Computed values

crystal & system & functional & remark & result \\
\hline
glassy Ga$_2$O$_3$ & O atom (neighbours Ga at 1.83 Å (which has 4 O), Ga at 1.93 Å (4 O), Ga at 2.02 Å (5 O); 2.38 Å from the defect) at an O vacancy (charge 0; the missing O was bonded to 4 Ga; nearest metals Ga at 1.4 Å, Ga at 2.0 Å, Ga at 2.1 Å, Ga at 2.2 Å and Ga at 3.4 Å), 1 eV smearing, energy calibration from the experimental ZnO peak position & r²SCAN with half a core hole & not checked against measurements; a learned potential made the glass & σ$_{peak}$ (O K-edge absorption, 1st of 3 peaks) 1.06 Mb; σ$_{peak}$ (O K-edge, 2nd of 3 peaks) 0.94 Mb; absolute height of the 3rd of 3 oxygen K-edge absorption peaks 0.79 Mb \\
amorphous In-Ga-Zn oxide (In:Ga:Zn = 5:1:6) & O atom (of a hydroxyl; neighbours In at 2.15 Å (which has 5 O), In at 2.20 Å (6 O), Zn at 2.27 Å (5 O); H at 0.973 Å; 0.97 Å from the defect) at interstitial H (charge +1; as a hydroxyl; nearest metals Zn at 2.3 Å, In at 2.4 Å, In at 2.5 Å, Zn at 2.6 Å and In at 3.0 Å), 1 eV broadening, energy scale calibrated to ZnO's measured peak & r²SCAN with half a core hole & not checked against measurements; a learned potential made the glass & σ$_{peak}$ (O K-edge absorption, 1st of 2 peaks) 1.14 Mb; σ$_{peak}$ (O K-edge, 2nd of 2 peaks) 1.25 Mb \\
amorphous mixed oxide of indium, gallium and zinc in the atomic proportions 5:1:3 & O atom (of a hydroxyl; neighbours In at 2.16 Å (which has 6 O), In at 2.17 Å (6 O), In at 2.38 Å (5 O); H at 1.003 Å; 1.0 Å from the defect) at interstitial H (charge +1; as a hydroxyl; nearest metals Zn at 2.4 Å, In at 2.7 Å, In at 2.9 Å, In at 2.9 Å and In at 2.9 Å), 1 eV smearing, energy calibration from the experimental ZnO peak position & r²SCAN with half a core hole & not checked against measurements; a learned potential made the glass; includes a lasting rearrangement of the glass & σ$_{peak}$ (O K-edge absorption, 1st of 3 peaks) 0.79 Mb; σ$_{peak}$ (O K-edge, 2nd of 3 peaks) 1.45 Mb; absolute height of the 3rd of 3 oxygen K-edge absorption peaks 0.55 Mb \\
amorphous mixed oxide of indium, gallium and zinc in the atomic proportions 3:1:2 & O atom (neighbours Zn at 1.96 Å (which has 4 O), Zn at 2.05 Å (4 O), In at 2.11 Å (5 O), In at 2.31 Å (6 O)), quenched sample no. 1, free of defects, convolved with a 1 eV broadening function, energies calibrated on the observed peak of ZnO & r²SCAN with half a core hole & not checked against measurements; a learned potential made the glass & σ$_{peak}$ (O K-edge absorption, 1st of 3 peaks) 1.01 Mb; σ$_{peak}$ (O K-edge, 2nd of 3 peaks) 0.83 Mb; absolute height of the 3rd of 3 oxygen K-edge absorption peaks 0.47 Mb \\
melt-quenched amorphous InGaZnO$_4$ (quench rate 3 K/ps) & O atom (neighbours Ga at 1.94 Å (which has 5 O), Zn at 2.01 Å (4 O), In at 2.06 Å (4 O); 2.79 Å from the defect) at an O vacancy (charge 0; the missing O was bonded to 1 Ga and 2 Zn; nearest metals Ga at 1.4 Å, Zn at 1.8 Å, Zn at 1.9 Å, Ga at 2.9 Å and Ga at 3.0 Å), 1 eV smearing, energy calibration from the experimental ZnO peak position & r²SCAN with half a core hole & not checked against measurements; a learned potential made the glass & σ$_{peak}$ (O K-edge absorption, 1st of 2 peaks) 0.81 Mb; σ$_{peak}$ (O K-edge, 2nd of 2 peaks) 1.10 Mb \\
amorphous In-Ga-Zn oxide (In:Ga:Zn = 1:3:6) & O atom (neighbours Zn at 1.95 Å (which has 4 O), Zn at 1.97 Å (4 O), In at 2.03 Å (6 O)), defect-free, quenched sample 4, 1 eV broadening, energy scale calibrated to ZnO's measured peak & r²SCAN with half a core hole & not checked against measurements; a learned potential made the glass & σ$_{peak}$ (O K-edge absorption, 1st of 4 peaks) 1.05 Mb; σ$_{peak}$ (O K-edge, 2nd of 4 peaks) 0.77 Mb; absolute height of the 3rd of 4 oxygen K-edge absorption peaks 0.71 Mb; O K-edge NEXAFS peak height (absolute cross section, 4th of 4 peaks) 0.58 Mb \\
amorphous mixed oxide of indium, gallium and zinc in the atomic proportions 1:1:2 & O atom (neighbours Ga at 1.86 Å (which has 4 O), Zn at 1.96 Å (4 O), In at 2.08 Å (6 O)), quenched sample #4, defects: none, rearranged to lower energy, broadening: 1 eV, energy calibration: measured ZnO peak & LAK with a full core hole on r²SCAN geometries & not checked against measurements; a learned potential made the glass & σ$_{abs}$ at the only O K-edge peak 0.96 Mb \\
amorphous In-Ga-Zn oxide (In:Ga:Zn = 1:3:2) & O atom (neighbours Ga at 1.96 Å (which has 5 O), Zn at 1.97 Å (4 O), Zn at 1.98 Å (5 O), Zn at 2.06 Å (4 O); 3.55 Å from the defect) at an O vacancy (charge 0; the missing O was bonded to 1 In, 1 Ga and 2 Zn; nearest metals Ga at 1.4 Å, Zn at 1.4 Å, In at 2.5 Å, Zn at 2.7 Å and Zn at 3.4 Å), 1 eV broadening, energy scale calibrated to ZnO's measured peak & LAK with a full core hole on r²SCAN geometries & not checked against measurements; a learned potential made the glass & σ$_{peak}$ (O K-edge absorption, 1st of 2 peaks) 0.99 Mb; σ$_{peak}$ (O K-edge, 2nd of 2 peaks) 0.78 Mb \\
amorphous In-Ga-Zn oxide (In:Ga:Zn = 2:1:1) & O atom (neighbours In at 2.08 Å (which has 5 O), In at 2.13 Å (6 O), In at 2.16 Å (5 O); 2.86 Å from the defect) at an O vacancy (charge 0; the missing O was bonded to 2 In and 2 Zn; nearest metals Zn at 1.6 Å, Zn at 1.9 Å, In at 2.1 Å, In at 2.5 Å and Ga at 3.4 Å), 1 eV broadening, energy scale calibrated to ZnO's measured peak & r²SCAN with a full core hole & not checked against measurements; a learned potential made the glass & σ$_{peak}$ (O K-edge absorption, 1st of 3 peaks) 1.18 Mb; σ$_{peak}$ (O K-edge, 2nd of 3 peaks) 0.63 Mb; absolute height of the 3rd of 3 oxygen K-edge absorption peaks 0.52 Mb \\
amorphous mixed oxide of indium, gallium and zinc in the atomic proportions 3:1:1 & O atom (neighbours In at 2.12 Å (which has 6 O), In at 2.19 Å (5 O), In at 2.20 Å (6 O), In at 2.25 Å (6 O)), quenched sample no. 3, free of defects, convolved with a 1 eV broadening function, energies calibrated on the observed peak of ZnO & r²SCAN with a full core hole & not checked against measurements; a learned potential made the glass & σ$_{peak}$ (O K-edge absorption, 1st of 2 peaks) 1.23 Mb; σ$_{peak}$ (O K-edge, 2nd of 2 peaks) 0.88 Mb \\
amorphous mixed oxide of indium, gallium and zinc in the atomic proportions 1:1:4 & O atom (neighbours Zn at 1.95 Å (which has 5 O), Zn at 2.02 Å (4 O), Zn at 2.05 Å (4 O), In at 2.09 Å (5 O)), quenched sample no. 3, free of defects, convolved with a 1 eV broadening function, energies calibrated on the observed peak of ZnO & LAK with a full core hole on r²SCAN geometries & not checked against measurements; a learned potential made the glass & σ$_{peak}$ (O K-edge absorption, 1st of 2 peaks) 1.13 Mb; σ$_{peak}$ (O K-edge, 2nd of 2 peaks) 0.54 Mb \\
amorphous ternary oxide containing indium and zinc in a mole ratio of 1 to 3 & O atom (neighbours Zn at 1.88 Å (which has 4 O), Zn at 1.91 Å (4 O), Zn at 1.96 Å (4 O)), quenched sample no. 1, free of defects, convolved with a 1 eV broadening function, energies calibrated on the observed peak of ZnO & r²SCAN with a full core hole & not checked against measurements; a learned potential made the glass & σ$_{peak}$ (O K-edge absorption, 1st of 2 peaks) 1.04 Mb; σ$_{peak}$ (O K-edge, 2nd of 2 peaks) 0.68 Mb \\
amorphous mixed oxide of indium, gallium and zinc in the atomic proportions 2:1:2 & O atom (neighbours In at 2.09 Å (which has 5 O), In at 2.15 Å (6 O), In at 2.24 Å (6 O)), quenched sample no. 3, free of defects, convolved with a 1 eV broadening function, energies calibrated on the observed peak of ZnO & r²SCAN with a full core hole & not checked against measurements; a learned potential made the glass & σ$_{peak}$ (O K-edge absorption, 1st of 2 peaks) 0.72 Mb; σ$_{peak}$ (O K-edge, 2nd of 2 peaks) 1.13 Mb \\
amorphous mixed oxide of indium, gallium and zinc in the atomic proportions 4:1:1 & O atom (neighbours Ga at 1.90 Å (which has 5 O), In at 2.12 Å (5 O), In at 2.17 Å (5 O), In at 2.35 Å (5 O); 3.16 Å from the defect) at an O vacancy (charge +2; the missing O was bonded to 2 In and 2 Zn; nearest metals In at 2.0 Å, Zn at 2.4 Å, In at 2.7 Å, Zn at 2.8 Å and In at 3.4 Å), 1 eV smearing, energy calibration from the experimental ZnO peak position & r²SCAN with half a core hole & not checked against measurements; a learned potential made the glass; includes a lasting rearrangement of the glass & σ$_{peak}$ (O K-edge absorption, 1st of 3 peaks) 0.99 Mb; σ$_{peak}$ (O K-edge, 2nd of 3 peaks) 0.79 Mb; absolute height of the 3rd of 3 oxygen K-edge absorption peaks 0.86 Mb \\
amorphous mixed oxide of indium, gallium and zinc in the atomic proportions 4:2:3 & O atom (neighbours Ga at 1.96 Å (which has 5 O), Ga at 2.10 Å (5 O), In at 2.22 Å (6 O)), quenched sample no. 1, free of defects, convolved with a 1 eV broadening function, energies calibrated on the observed peak of ZnO & LAK with a full core hole on r²SCAN geometries & not checked against measurements; a learned potential made the glass & σ$_{peak}$ (O K-edge absorption, 1st of 2 peaks) 1.28 Mb; σ$_{peak}$ (O K-edge, 2nd of 2 peaks) 0.83 Mb \\
amorphous mixed oxide of indium, gallium and zinc in the atomic proportions 2:2:1 & O atom (neighbours Ga at 1.87 Å (which has 4 O), Ga at 1.95 Å (5 O), In at 2.16 Å (5 O), Zn at 2.24 Å (6 O)), quenched sample no. 3, free of defects, convolved with a 1 eV broadening function, energies calibrated on the observed peak of ZnO & r²SCAN with half a core hole & not checked against measurements; a learned potential made the glass & σ$_{peak}$ (O K-edge absorption, 1st of 3 peaks) 1.42 Mb; σ$_{peak}$ (O K-edge, 2nd of 3 peaks) 0.90 Mb; absolute height of the 3rd of 3 oxygen K-edge absorption peaks 0.45 Mb \\
amorphous mixed oxide of indium, gallium and zinc in the atomic proportions 1:2:1 & O atom (neighbours Ga at 1.93 Å (which has 4 O), Ga at 2.09 Å (6 O), In at 2.14 Å (6 O), In at 2.33 Å (6 O)), quenched sample no. 3, free of defects, convolved with a 1 eV broadening function, energies calibrated on the observed peak of ZnO & LAK with a full core hole on r²SCAN geometries & not checked against measurements; a learned potential made the glass & σ$_{peak}$ (O K-edge absorption, 1st of 2 peaks) 1.16 Mb; σ$_{peak}$ (O K-edge, 2nd of 2 peaks) 0.88 Mb \\
amorphous mixed oxide of indium, gallium and zinc in the atomic proportions 10:1:1 & O atom (of a hydroxyl; neighbours Zn at 2.08 Å (which has 4 O), In at 2.18 Å (5 O), In at 2.35 Å (6 O); H at 0.985 Å; 0.99 Å from the defect) at interstitial H (charge +1; as a hydroxyl; nearest metals In at 2.5 Å, In at 2.7 Å, Zn at 2.7 Å, In at 2.9 Å and In at 3.1 Å), 1 eV smearing, energy calibration from the experimental ZnO peak position & r²SCAN with a full core hole & not checked against measurements; a learned potential made the glass & σ$_{peak}$ (O K-edge absorption, 1st of 2 peaks) 1.63 Mb; σ$_{peak}$ (O K-edge, 2nd of 2 peaks) 0.68 Mb \\
amorphous ternary oxide containing indium and gallium in a mole ratio of 3 to 1 & O atom (neighbours In at 2.04 Å (which has 4 O), In at 2.06 Å (5 O), In at 2.09 Å (5 O); 2.54 Å from the defect) at an O vacancy (charge 0; the missing O was bonded to 2 In and 1 Ga; nearest metals Ga at 1.6 Å, In at 2.2 Å, In at 2.6 Å, Ga at 3.0 Å and In at 3.6 Å), 1 eV smearing, energy calibration from the experimental ZnO peak position & r²SCAN with a full core hole & not checked against measurements; a learned potential made the glass & σ$_{peak}$ (O K-edge absorption, 1st of 2 peaks) 1.11 Mb; σ$_{peak}$ (O K-edge, 2nd of 2 peaks) 0.65 Mb \\
amorphous ternary oxide containing indium and gallium in a mole ratio of 1 to 1 & O atom (neighbours In at 2.02 Å (which has 4 O), In at 2.06 Å (5 O), In at 2.16 Å (6 O)), quenched sample no. 1, free of defects, convolved with a 1 eV broadening function, energies calibrated on the observed peak of ZnO & r²SCAN with a full core hole & not checked against measurements; a learned potential made the glass & σ$_{peak}$ (O K-edge absorption, 1st of 3 peaks) 0.93 Mb; σ$_{peak}$ (O K-edge, 2nd of 3 peaks) 0.70 Mb; absolute height of the 3rd of 3 oxygen K-edge absorption peaks 0.62 Mb \\
amorphous ternary oxide containing indium and zinc in a mole ratio of 1 to 1 & O atom (neighbours In at 2.10 Å (which has 6 O), In at 2.18 Å (5 O), In at 2.20 Å (6 O), In at 2.22 Å (6 O)), quenched sample no. 1, free of defects, convolved with a 1 eV broadening function, energies calibrated on the observed peak of ZnO & LAK with a full core hole on r²SCAN geometries & not checked against measurements; a learned potential made the glass & σ$_{peak}$ (O K-edge absorption, 1st of 2 peaks) 0.85 Mb; σ$_{peak}$ (O K-edge, 2nd of 2 peaks) 1.00 Mb \\